compound; space group; case; theory; result
Y2ScInN4; R-3m; 1 + 1 superlattice; PET-MAD-S 1.6 (machine-learned potential); "shear modulus (Hill average) 104.9 GPa; Young's modulus (Hill average) 260.7 GPa; elastic constant C11 328.6 GPa; elastic constant C12 94.65 GPa; elastic constant C13 83.07 GPa; elastic constant C33 339.3 GPa"
ordered In0.5Ga0.5Te; -; nanosheet, two monolayers stacked with a 180° twist, tellurium over hollow sites; PET-MAD-S 1.6+D3(BJ) (machine-learned potential); binding energy of the two layers 0.271 J/m²